Simulation summary

CaMgAu4In2 [R-3m, #166] / DFT-PBEsol (remark: without LO-TO splitting) / highest optical phonon frequency at Γ 248 1/cm
In3AlGa3P2As5 [Cm, #8] / DFT-PBEsol / Voigt–Reuss–Hill shear modulus 36.27 GPa / Hill-averaged Young's modulus 92.02 GPa / highest zone-center phonon frequency of the computed cell 411.3 1/cm / ΔE_mix vs. Cm In3Al4P2As5 and Cm In3Ga4P2As5 0.456 meV atom⁻¹ / Poisson's ratio (Voigt–Reuss–Hill average) 0.269 / empirical Vickers hardness estimate 5.477 GPa
NbMo2Si6 [C222] / DFT (r2SCAN) / unit-cell parameter a 4.683 Å / cell length b 8.051 Å / length of lattice vector c 6.538 Å
Hf8C4N3 [C2/m, #12], neutral missing Hf atom (v_Hf) (next to 2 C and 3 N), 30-atom cell / hybrid DFT (HSE06) / electronic density of states near the Fermi level (within about 0.4 eV) 0.178 states/eV per atom
PrIr2Ge2 [P4/nmm], (100) surface, 4.2 Å film / DFT-PBEsol / average nearest-neighbor distance 2.539 Å / slab thickness between the outermost nuclei 2.832 Å / smallest interatomic separation 2.461 Å
Y2PdAg [Fm-3m, #225], Zn dopant on an Ag site (Zn_Ag), 1 in 8 / hybrid DFT (HSE06) / substitution energy E_sub -0.09 eV
Ru3Sn2S2 [R-3m, #166], neutral antisite Sn on the Ru sublattice (Sn_Ru), 28-atom cell, from the pure elements / DFT-PBEsol / E_form 0.73 eV
ordered Ta0.5Nb0.5P [Pc, #7], neutral native P interstitial (P_i), 32-atom cell, from the pure elements / DFT-PBEsol (remark: doubtful) / E_form 3.48 eV